{"compound": "Y6Te3Se2", "space_group": "R-3m, #166", "method": "HSE06", "calculated band gap [eV]": 0.00}